First-principles data

LDA predicts that Pb2TiSnO6 (P4mm) (-2.4% uniaxial strain along [001]) has a unit-cell edge length a of 5.611 Å, a cell length c of 4.013 Å, a density ρ of 8.898 g/cm³, an average nearest-neighbour interatomic distance of 2.036 Å, a minimum distance from Ti to its nearest neighbors of 1.775 Å and a longest center-to-vertex distance in the Ti coordination polyhedron of 1.951 Å.